[r2SCAN+rVV10] HfCl4 adsorbed on the clean Si-Co-Si-terminated CoSi2(111) surface, coverage 0.91 per nm², intact (remark: not checked against measurements; at best metastable, as a reacted form is lower in r2SCAN+rVV10): E_ad (negative values indicate attraction to the surface) = -1.16 eV
[optB88-vdW//rev-vdW-DF2] Mo(PhEt)2 adsorbed on Mo(110) precovered with 4.6 H per nm², 1.75 nm² cell, PhEt: ethylbenzene (remark: the same calculation in rev-vdW-DF2 missed its lab check on clean surfaces): adsorption energy, with more negative values meaning stronger binding = -1.87 eV, change in adsorption energy relative to the clean surface (positive = weaker binding) = 0.23 eV
[RPA@PBEsol//r2SCAN+rVV10] NH3 adsorbed on α-cristobalite SiO2(101) with 4.9 Si-CH3 per nm², coverage 0.61 per nm², intact (remark: not checked against measurements): E_ad (negative values indicate attraction to the surface) = -0.16 eV
[RPBE//rev-vdW-DF2] Al(CH3CH(CH2)CH3)2Cl adsorbed on Al-terminated Al3Ta(110) (remark: the same calculation in rev-vdW-DF2 missed its lab check; a pose with a barely broken bond is lower; some starts fell apart, so it may be short-lived): adsorption energy, with more negative values meaning stronger binding = -0.24 eV, E_form using solid Al and CH4, HCl and H2 gases as references = 5.01 eV